Calculated properties

Formula	Space group	System	Method	Remark	Result
Co1 Ir2 W1	Amm2, no. 38	neutral W vacancy (site 2 of 2), 32-atom cell	PBEsol	doubtful	total spin magnetic moment of the cell 0.946 μB
LiNbO2	P63/mmc	As substituting for Li, 1 in 8	PBEsol	-	total spin magnetic moment of the cell 2 μB; maximum spin magnetic moment on a single atom 0.711 μB